Simulation summary

With r2SCAN meta-GGA, we obtain for BiCY₃ (210) (Pm3̄m, #221) an E_surf of 1.03 J/m².
Calculations on C₃Hf₅Sn₂ (R3̄m, #166) with r2SCAN meta-GGA yield a net spin moment of 0.00 Bohr magnetons per atom.
With r2SCAN meta-GGA, we obtain for BaGe4O9 (P321) a density of 5.10 g/cc, an energy relative to competing phases of -35 meV per atom and a cohesion energy of 5.18 eV per atom. As measured, BaGe4O9 (hexagonal) has a density of 5.09 g/cm³.
With r2SCAN meta-GGA, we obtain for CoCuHf₂Sn₂ (I4̄2d, #122) a V/N of 19.0 Å^3/atom.